First-principles data

PBE0-D3(BJ) gives the gas-phase reaction Sn(OMe)4 + HF → SnF(OMe)3 + MeOH (remark: not checked against measurements) a reaction enthalpy ΔH<sub>r</sub> at T = 298 K of -32.6 kJ/mol and an entropy of reaction, ΔS<sub>rxn</sub> (T = 298 K, P = 1 bar) of 24 J/(mol K).
HSE06 gives a Ni<sub>La</sub> center in A-type La<sub>2</sub>O<sub>3</sub> (remark: this method missed its lab check on levels) a zero-phonon line (ZPL) for hole capture at q = -2 of 3.50 eV, a relaxation energy for hole capture in charge state -2 of 1.45 eV, an average vibrational quantum for hole capture by a center of charge -2 of 45 meV, a classical activation energy for non-radiative capture of a hole by the defect with charge -2 of 0.72 eV, a PL peak position for radiative hole capture by the -2 charge state of 2.05 eV and a PL band width W(300 K) for hole capture by the -2 state of 0.72 eV.